With r2SCAN+rVV10, we obtain for Sc2SnTe4 (C2/m, No. 12) (without spin polarization) a calculated bandgap of 0.1 eV.
Calculations on elemental bismuth (I4/mcm, No. 140) with DFT (PBEsol) yield a calculated bandgap of 0.0 eV. As measured, Bi (phase not stated) has a band gap of 0.8 eV (monolayer, planar honeycomb bonded to SiC(0001), topologically nontrivial gap).
With HSE06 hybrid DFT, we obtain for BeSiN2 (P3m1) a calculated bandgap of 5.0 eV.
With r2SCAN+U, we obtain for CoMnO2(BO3) (P21/c, No. 14) a calculated bandgap of 1.7 eV.
With r2SCAN meta-GGA, we obtain for Ba4CuInBi4 (Pna21) (remark: without spin-orbit coupling) a calculated bandgap of 0.0 eV.
Calculations on Pd3Te2 (P21/m) with r2SCAN meta-GGA yield a calculated bandgap of 0.0 eV.
With DD-RSH-CAM with spin-orbit coupling, we obtain for magnesium selenide (P-43m, No. 215) a calculated bandgap of 4.7 eV. Experimentally, MgSe (zincblende, F-43m) has a band gap of 4.0 eV.
With r2SCAN+rVV10, we obtain for ScAg3GaBi3 (Pm, No. 6) a calculated bandgap of 0.0 eV.
Calculations on LiMgAs (F-43m, No. 216) with HSE06 hybrid DFT yield a calculated bandgap of 1.9 eV.
Calculations on Bi2Se3 (P21/m) with G0W0 with spin-orbit coupling yield a calculated bandgap of 0.8 eV. In experiments on Bi2Se3 (tetradymite, R-3m), the band gap is 0.27 eV (298 K).
With r2SCAN+U, we obtain for CuGaCrO4 (C2/c, No. 15) a calculated bandgap of 1.0 eV.
With HSE06 hybrid DFT, we obtain for metaboric acid (P32, No. 145) a calculated bandgap of 9.6 eV.
Calculations on divanadium pentoxide (P21/m, No. 11) with r2SCAN+U+rVV10 yield a calculated bandgap of 2.4 eV. Measurements on V2O5 (Pmmn) find a band gap of 2.2 eV (indirect).
With HSE06 hybrid DFT, we obtain for MgGaAl2ZrN5 (R3m, No. 160) a calculated bandgap of 2.8 eV.
Calculations on Sc2Au3P4 (R-3m, No. 166) with r2SCAN+rVV10 yield a calculated bandgap of 0.0 eV.
With HSE06 hybrid DFT, we obtain for Li3WO4(OH) (P63mc, No. 186) a calculated bandgap of 6.2 eV.